formula  case  method  remark  stable charge with the Fermi level at the VBM of amorphous InGaZnO4 [e]  stable charge with the Fermi level at the CBM of amorphous InGaZnO4 [e]
V_O with added H near the a-SiO2/a-InGaZnO4 interface  5.6 Å into the amorphous SiO2 from interface 1  DFT-r2SCAN  one site in one model; shallow levels aren't counted; the passivant doesn't stay bonded at the defect; its depth differs with its charge  3  1
O-vacancy complex with 2 N in place of 2 neighboring O, near the interface between amorphous Al2O3 and the amorphous InGaZnO4 beneath it  2.4 Å into the amorphous InGaZnO4 from interface 1  DFT-r2SCAN  one site in one model; shallow levels aren't counted; a nearby site is lower; a lower state of another sort isn't counted; the defect moves or rebonds away from this site; includes a wider rearrangement of the stack  4  0.00